Calculated properties

Crystal; Symmetry; Theory; Result
CsTl2TaS4; P-42c; r2SCAN; cell volume per atom 31.7 Å3/atom
NaMnF4; #14; r²SCAN+U+rVV10; "mass per unit volume 3.37 g/cc; formation energy ΔEcp relative to the most competing phases -25 meV/atom"
TlGaF4; P4/mbm; r2SCAN; "mass per unit volume 6.59 g/cc; formation energy ΔEcp relative to the most competing phases 9 meV/atom; E_coh per atom 4.03 eV/atom"
Y2ScC4S; Imm2; PBEsol, Reuss's bound at 300 K; bulk modulus in the Reuss approximation at room temperature calculated with the PBEsol functional 114 GPa